Calculated properties

formula; symmetry; system; theory; remark; result
(111) Fr₂WBr₆ surface; Fm3̄m; 6.2 Å film; BEEF-vdW; -; near-Fermi-level density of states (DOS, window half-width ≈ 0.2 eV) 1.702 states/eV per atom
GdCu2In; -; (110) film, about 9 Å thick, with Hf for the outermost Gd; DFT-PBEsol; -; "near-Fermi-level density of states (DOS, window half-width ≈ 0.2 eV) 0.639 states/eV per atom; spin polarization ratio near the Fermi energy -1.84 %; maximum spin magnetic moment on a single atom 6.996 μ_B"
(010) Hf₃Pt₂PdZnIn₂ surface; Amm2; 19.3 Å film; r²SCAN+SOC; -; near-Fermi-level density of states (DOS, window half-width ≈ 0.2 eV) 0.481 states/eV per atom
Zr2Pt2Ga; C2/c; -; vdW-DF2; -; near-Fermi-level density of states (DOS, window half-width ≈ 0.2 eV) 0.792 states/eV per atom
(100) Sc₄AsTe₃ surface; I4/mmm; 5.7 Å film; HSEsol; -; near-Fermi-level density of states (DOS, window half-width ≈ 0.2 eV) 0.543 states/eV per atom
(010) Ru₅Pt₂ surface; Immm; 9.5 Å film; hybrid DFT (HSE06); -; near-Fermi-level density of states (DOS, window half-width ≈ 0.2 eV) 0.905 states/eV per atom
LaRhPdIn₂; P4/nmm; -; OFR2; -; near-Fermi-level density of states (DOS, window half-width ≈ 0.2 eV) 0.668 states/eV per atom
MoPAs; C2/m; (110) surface, 5.9 Å film; hybrid DFT (HSE06); -; near-Fermi-level density of states (DOS, window half-width ≈ 0.2 eV) 0.357 states/eV per atom
WTi₂O₆; P3̄1m; -; hybrid DFT (HSE06); -; "near-Fermi-level density of states (DOS, window half-width ≈ 0.2 eV) 0.189 states/eV per atom; spin polarization ratio near the Fermi energy 99.98 %; maximum spin magnetic moment on a single atom 0.772 μ_B"
(101̄0) AuNiBi₂ surface; P3̄m1; 3.8 Å film; HSEsol+SOC; -; near-Fermi-level density of states (DOS, window half-width ≈ 0.2 eV) 0.181 states/eV per atom
(110) CaYPt₂ surface; Fm3̄m; 4.9 Å film; hybrid DFT (HSE06); doubtful; near-Fermi-level density of states (DOS, window half-width ≈ 0.2 eV) 0.512 states/eV per atom
(100) LaPdAgSn₂ surface; P4/nmm; 9.1 Å film; rMS-RPBEl; -; near-Fermi-level density of states (DOS, window half-width ≈ 0.2 eV) 0.652 states/eV per atom
(100) Mo₂PtPd₆ surface; C2/m; 11.0 Å film; DFT-PBEsol; -; near-Fermi-level density of states (DOS, window half-width ≈ 0.2 eV) 0.888 states/eV per atom
(001) HfNbAg surface; P4/nmm; 9.6 Å film; hybrid DFT (HSE06); -; near-Fermi-level density of states (DOS, window half-width ≈ 0.2 eV) 1.179 states/eV per atom
(110) Fe₃Co₂Ni surface; P4mm; 3.5 Å film; DFT (r2SCAN); -; "near-Fermi-level density of states (DOS, window half-width ≈ 0.2 eV) 0.727 states/eV per atom; spin polarization ratio near the Fermi energy -61.32 %; maximum spin magnetic moment on a single atom 3.084 μ_B"
(0001) Ru₄Rh₃ surface; P6₃/m; 4.3 Å film; HSE12; -; near-Fermi-level density of states (DOS, window half-width ≈ 0.2 eV) 0.743 states/eV per atom
(112̄0) Ba₆IrPt surface; R3̄; 11.4 Å film; r²SCAN+SOC; -; near-Fermi-level density of states (DOS, window half-width ≈ 0.2 eV) 0.957 states/eV per atom
TaPd3; P63/mmc; -; DFT (r2SCAN); -; near-Fermi-level density of states (DOS, window half-width ≈ 0.2 eV) 0.461 states/eV per atom
(010) SrAgVTe₃ surface; P2₁/m; 4.2 Å film; DFT-PBEsol; -; "near-Fermi-level density of states (DOS, window half-width ≈ 0.2 eV) 0.443 states/eV per atom; spin polarization ratio near the Fermi energy 100 %; maximum spin magnetic moment on a single atom 1.956 μ_B"
(110) NiCuAl₂ surface; Fm3̄m; 10.3 Å film; hybrid DFT (HSE06); -; near-Fermi-level density of states (DOS, window half-width ≈ 0.2 eV) 0.295 states/eV per atom
(101̄1) Mo₆Ni₇ surface; R3̄m; 12.1 Å film; DFT-PBEsol; -; near-Fermi-level density of states (DOS, window half-width ≈ 0.2 eV) 1.296 states/eV per atom
YAg8; I4/mmm; -; DFT (r2SCAN); -; near-Fermi-level density of states (DOS, window half-width ≈ 0.2 eV) 0.395 states/eV per atom
rock-salt TmAs; Fm-3m; -; HISS; -; "near-Fermi-level density of states (DOS, window half-width ≈ 0.2 eV) 1.008 states/eV per atom; spin polarization ratio near the Fermi energy -60.39 %; maximum spin magnetic moment on a single atom 1.382 μ_B"
(100) Ti₄NbGa₃ surface; I4/mcm; 10.1 Å film; DFT-PBEsol; -; "near-Fermi-level density of states (DOS, window half-width ≈ 0.2 eV) 1.114 states/eV per atom; spin polarization ratio near the Fermi energy 0.82 %; maximum spin magnetic moment on a single atom 0.408 μ_B"